Mg3ZnO4 (space group Cmmm) by r²SCAN+rVV10 (remark: doubtful) → directional harmonic mean hole mass ⟨1/mh*⟩⁻¹ 1.650 m_e